First-principles data

Within PBEsol, a sheet of InS (+1.6% uniaxial strain in its plane, at right angles to a shortest lattice vector) is found to have an electron affinity of 4.6 eV.
A 2D sheet of ordered AlSe0.5S0.5 (strained +1.5% along both in-plane axes) was studied in PBEsol, where its electron affinity equals 4.1 eV.
Within HSE06, a 2D sheet of PtSe2Te2Zr (remark: doubtful) is found to have an electron affinity of 4.4 eV.
A 2D sheet of TeZn was studied in HSE06, where its electron affinity equals 3.7 eV.
Within HSE06@PBE, a 2D sheet of CdMoO6Se (strained -3% along both in-plane axes) is found to have an electron affinity of 4.5 eV.
Within HSE06@PBE, a 2D sheet of AsP is found to have an electron affinity of 3.6 eV.
A 2D sheet of BiInSnTe4 (strained +1.5% along both in-plane axes) was studied in PBE (remark: doubtful), where its electron affinity equals 4.6 eV.
Within LDA, a 2D sheet of AsSSbTe2 (strained +3.2% along both in-plane axes) (remark: doubtful) is found to have an electron affinity of 5.5 eV.
Within PBE, a 2D sheet of GeI2LaLu (remark: doubtful) is found to have an electron affinity of 4.3 eV.
Within PBE, a sheet of MnCl2 (remark: not the ground state) is found to have an electron affinity of 4.6 eV.
A 2D sheet of O2Sn was studied in HSE06@PBE, where its electron affinity equals 5.3 eV.
Within PBE+D3, a 2D sheet of O4PbSn3 (remark: doubtful) is found to have an electron affinity of 2.4 eV.
A sheet of Bi2S3 was studied in PBEsol+D3, where its electron affinity equals 5.3 eV.
Within MS2, a 2D sheet of ordered MoS1.5Se0.5 (strained -2.4% along both in-plane axes) (remark: doubtful) is found to have an electron affinity of 4.3 eV.
A 2D sheet of ordered In0.5AlGa0.5Se3 (strained +3.6% along both in-plane axes) was studied in PBE (remark: doubtful), where its electron affinity equals 5.5 eV.
Within r²SCAN, a 2D sheet of As3BiSe3Te3 (remark: doubtful) is found to have an electron affinity of 4.7 eV.